Computed values

gaseous WCl4(NH2)⁻, triplet, anion of: amidotetrachlorotungsten
functional: r2SCAN-D4//ωB97X-D3(BJ)
remark: the singlet is spin-contaminated, so the true gap is probably about twice this
relative electronic energy of the singlet (triplet = 0): 0.34 eV

gaseous MoBr(CO)3⁺, triplet, cation of: bromotricarbonylmolybdenum
functional: ωB97M-V//ωB97X-D3(BJ)
remark: the singlet is spin-contaminated, so the true gap is probably about twice this
relative electronic energy of the singlet (triplet = 0): 0.23 eV